According to HSE06 on r2SCAN geometries, a Ga atom (bonded to 5 O; 3.94 Å from the defect) at an O vacancy (charge 0; the missing O was bonded to 2 In and 1 Ga; nearest metals In at 1.5 Å, In at 2.0 Å, Ga at 2.9 Å, Ga at 3.2 Å and In at 3.2 Å) in low-density a-InGaZnO$_{4}$ (ρ = 5.53 g/cm³) (remark: such values missed their lab check; a learned potential made the glass) has a ⁷¹Ga quadrupole coupling constant (C_Q) of 23.4 MHz.